Task: estimate the r2SCAN+rVV10 result for Pb/Rh(111) surface alloy with 0.25 ML Pb in the top layer (remark: the slab's magnetism may be an artefact; the added element's arrangement is assumed).
Answer: electron work function 4.44 eV

Q: What does GGA-PBEsol give for W/Mo(110) surface alloy with 0.25 ML W in the top layer (remark: the added element's arrangement is assumed)?
A: The electron work function is 4.77 eV.